Formula; Case; Functional; Remark; Mean effective coordination number of Y; Mean bond length of Y [Å]; Mean Bader charge of Y [e]; Shortest distance from Y to Y [Å]; Shortest distance from Y to O vacancy [Å]; Mean change in the bond vectors far from the dopants [Å]
6-cation-layer rutile (P42/mnm) GeO2(110) slab in vacuum; unpassivated slab, 2×1 in-plane supercell, 2 Y in place of Ge and 1 missing O per 36 Å², dopants in the second cation plane; r2SCAN+rVV10; not checked against measurements; 6.05; 2.264; 2.26; 3.56; 1.23; 0.01